First-principles data

With ωB97M-V with measured sublimation enthalpies, we obtain for the reaction Rh(C2H4)2(acac)(g) + 3 NH3(g) → Rh(s) + 2 C2H4(g) + 3 HCN(g) + 2 CO(g) + 13/2 H2(g) (acac: acetylacetonate) (remark: this method missed its lab check) a reaction enthalpy at 298 K of 7.15 eV.

Calculations on the reaction Si-N + H2 → Si-H + H-N of one molecule with one Si-N bond in hydrogenated amorphous silicon nitride (SiN:H) with 20% H (modelled as Si44N62H26) (at one 1.71 Å bond picked as typical, with the attacked Si bonded to 4 N, and the leaving N to 3 Si at angles of 117° and 126° to the bond) with transition-state theory on r2SCAN+rVV10 (remark: not checked against measurements; the glass is a bond-switching model; the attacked bond doesn't fully break; no tunnelling or back reaction) yield a log10 of the prefactor in s⁻¹ (including the zero-point term, 900 °C) of 11.8.

With LDA, we obtain for the P21/c phase of ZrO2 (clamped to the polar phase's (111) plane at +3% biaxial strain, in its own lowest orientation) (remark: not checked against measurements) an energy relative to the polar Pca21 film of -50.2 meV per formula unit.

Calculations on interstitial chlorine (Cl_i) diffusion in Ta2N (ditantalum nitride) (P-31m) (at rest Cl takes a site of N and pushes that atom out, at the highest saddle for diffusion in three dimensions, Cl next to 4 Ta and 3 N) with r2SCAN yield a shortest Cl-Ta distance of 2.26 Å, a shortest Cl-N distance of 2.42 Å, a distance of Cl from the nearest ideal Ta site of 1.72 Å and a length of Cl's hop of 1.64 Å.

Calculations on the oxidation of the Si-Si bond in the silicon cluster model Si(SiH3)2(OH)-SiH3 by H2O2 in aqueous solution (3 further explicit waters, etchant at 1 mol/L, multistep oxidation) with B3LYP-D4/C-PCM (remark: this method missed its lab check) yield a Gibbs energy rise at 25 °C (between the two points that set ωB97M-V's barrier) of 101.2 kJ/mol.

With r2SCAN+rVV10, we obtain for hydroxylated bixbyite In2O3(111), with 3.4 bridging OH per nm², after adsorbing 0.6 HCl per nm² (1.78 nm² cell) (remark: a rebuilt layer, which a real surface needn't reach) a mean Bader charge (added Cl bonded to 2 In) of -0.70 e and a mean Cl-In bond length (added Cl bonded to 2 In) of 2.717 Å.

With HSE06//r2SCAN+rVV10, we obtain for α-cristobalite SiO2(101) precovered with 4.9 F/nm², with 2.5 O/nm² each then replaced by 2 F (1.63 nm² cell) a shift of the vacuum level from the unmodified surface (against the potential deep in the slab) of 0.09 eV.

Calculations on the reaction Si-Si + H2 → Si-H + H-Si of one molecule with one Si-Si bond in non-crystalline SiC hydrogenated to 42 at.% H (cell formula Si40C44H60) (at one 2.41 Å bond picked as typical, with the attacked Si bonded to 3 C and 1 Si, and the leaving Si to 3 C and 1 Si at angles of 100°, 104° and 118° to the bond) with PBE0-D3(BJ) on r2SCAN+rVV10 geometries (remark: barely checked against measurements; the glass is a bond-switching model; other bonds change too; probably about 0.2 eV too low, to judge by coupled cluster on molecules; the highest of 4 saddles; the molecule is no longer intact at the start; the search may have missed a lower form) yield an activation barrier (from the molecule's lowest state beside the bond) of 2.39 eV.

With RPBE//rev-vdW-DF2, we obtain for TiNF adsorbed on the N/Ti termination of TiN(100) (remark: the same calculation in rev-vdW-DF2 missed its lab check) a formation energy (against Ti(s), HF(g), NH3(g) and H2(g)) of -0.87 eV.

Calculations on an In atom (bonded to 6 O at 2.10 to 2.29 Å) in non-crystalline In–Ga–Zn oxide with [In]:[Ga]:[Zn] = 4:2:3 (defect-free, quenched sample 5) with r2SCAN with semicore states (remark: such values missed their lab check, which had only other elements; a learned potential made the glass) yield a quadrupole coupling C_Q of ¹¹⁵In of -162 MHz.

With LDA on r2SCAN+rVV10 geometries, we obtain for yttrium replacing hafnium paired with a vacancy of oxygen at the 180-degree domain wall on (100) in polar orthorhombic (Pca21) HfO2 (with the tetragonal pattern kept and the polar layers in register, charge +1, defect at (0.5, 0, 0.5) and (0.25, -0.25, 0.25) of the non-polar parent's cell, 3-fold O site, one defect per 51 Å² of wall) (remark: not checked against measurements; uncorrected for its images' field, which can attract the wall) a size of its energy difference between the two domains of 0.242 eV.

With HSE06, we obtain for a titanium substitutional on yttrium (Ti_Y) in cubic yttria (Ia-3) (on the 8a site with 6 O neighbours at a mean 2.28 Å) (remark: this method missed its lab check on levels) a zero phonon line (hole capture at charge 0) of 3.65 eV, a relaxation energy (hole capture at charge 0) of 1.24 eV, a mean phonon energy (hole capture at charge 0) of 64 meV, a lower bound on the Huang Rhys factor (hole capture at charge 0) of 19.5, a classical barrier to nonradiative capture (hole capture at charge 0) of 1.17 eV and an emission peak if radiative (hole capture at charge 0) of 2.41 eV.